First-principles data

K3NiGeO5 (space group Cmc21); a learned potential, on a structure that the potential relaxed and DFT didn't; volume of the MLFF-optimized structure without DFT optimization: 17.14 Å³ per atom; formation energy from a machine-learning potential on its own relaxed structure without DFT relaxation: -1.693 eV atom⁻¹; ΔE_MLIP vs. competing phases (MLIP-relaxed, not DFT-relaxed): 70 meV per atom
LiOsO4 (space group P-1); a learned potential, on a structure that the potential relaxed and DFT didn't; volume of the MLFF-optimized structure without DFT optimization: 10.44 Å³ per atom; formation energy from a machine-learning potential on its own relaxed structure without DFT relaxation: -1.219 eV atom⁻¹; ΔE_MLIP vs. competing phases (MLIP-relaxed, not DFT-relaxed): 52 meV per atom